Computed values

bare Ru(0001), bis(cyclopentadienyl)nickel adsorbed on a full inhibitor layer of aniline (bound by aniline → C6H6N* + ½ H2; 1.9 per nm²), 1.57 nm² cell / r2SCAN+rVV10 (remark: not checked against measurements) / molecular adsorption energy (negative if bound): -0.89 eV
HfO2 (amorphous, bare surface), bis(ethylbenzene)molybdenum adsorbed, 1.19 nm² supercell / transition-state theory on ωB97M-V//r2SCAN+rVV10 (remark: not checked against measurements; crowded by its periodic images; one patch of a glass that a learned potential made) / Arrhenius activation energy of molecular desorption (250 °C): 1.61 eV / log10 of the rate constant of molecular desorption in s⁻¹ (150 °C): -0.4 / log10 of the rate constant of molecular desorption in s⁻¹ (250 °C): 3.3 / log10 of the rate constant of molecular desorption in s⁻¹ (350 °C): 5.8 / log10 of the rate constant of molecular desorption in s⁻¹ (450 °C): 7.6